Task: estimate the HSE06 on r2SCAN geometries result for an In atom (bonded to 5 O; to 6 O without the defect; 2.60 Å from the defect) at an O vacancy holding one H (charge +1; as H on metal; the missing O was bonded to 2 In and 1 Ga; nearest metals Ga at 1.8 Å, In at 2.1 Å, In at 2.6 Å, In at 3.2 Å and In at 3.7 Å) in amorphous phase of In-Ga-Zn-O with 3:1:1 cation stoichiometry (remark: such values missed their lab check, which had only other elements; a learned potential made the glass).
Answer: quadrupole coupling C_Q of ¹¹⁵In 264 MHz

Q: What does HSE06 on r2SCAN geometries give for an In atom (bonded to 6 O at 2.15 to 2.48 Å) in non-crystalline In-Zn oxide of metal composition In:Zn = 1:2 (defect-free, melt-quenched sample 5) (remark: such values missed their lab check, which had only other elements; a learned potential made the glass)?
A: The quadrupole coupling C_Q of ¹¹⁵In is 266 MHz.